Computed values

Calculations on an O vacancy with 2 N in place of 2 O beside it near the interface of orthorhombic Hf0.5Zr0.5O2(100) on amorphous Al2O3 (0.7 angstroms inside the Al₂O₃ (amorphous) from interface 1) with DFT-r2SCAN (remark: one site in one model; one charge is only metastable; the glass itself may hold the carrier; the same calculation in HSE06 missed its lab check) yield a thermodynamic transition level (0/-1) with respect to the valence band maximum of orthorhombic Hf₀.₅Zr₀.₅O₂ of 4.60 eV and a thermodynamic transition level (-1/-2) with respect to the valence band maximum of orthorhombic Hf₀.₅Zr₀.₅O₂ of 4.80 eV.